Computed values

Q: What does SCAN give for MgCdSn2P4 (I-4)?
A: The calculated energy band gap is 1.19 eV.

Q: What does HSE give for InAlPAs (P3m1) (shear strain of +1.5% between the [1-100] and [0001] directions)?
A: The calculated energy band gap is 1.71 eV.

Task: estimate the v2-sregTM result for GaAl2B2N5 (R3m).
Answer: calculated energy band gap 2.61 eV

Q: What does GGA-PBEsol give for BaSr2CdTe4 (Cmmm)?
A: The calculated energy band gap is 0.99 eV.

Q: What does AM05 give for TiSSe (P3m1)?
A: The calculated energy band gap is 0.00 eV.

Task: estimate the PBEsol0+SOC result for Y3LuO8 (Cm).
Answer: calculated energy band gap 6.45 eV

Task: estimate the GW (G0W0@r2SCAN) result for As4Se3Te3 (Cm) (-3% biaxial strain in the (100) plane).
Answer: calculated energy band gap 0.64 eV
When unstrained As2Se1.5Te1.5 (alloy, amorphous) is measured, the optical gap is 0.94 eV (optical absorption edge).

Q: What does HSE give for AgCdGaSe3 (Cm) (constrained to the AgCdInSe3 lattice)?
A: The calculated energy band gap is 0.72 eV.